HSE06 gives CdY2Ag in P4/mmm (under biaxial strain of -2.4% in the (001) plane) (remark: without LO-TO splitting) a top zone-centre optical mode of 145 cm⁻¹.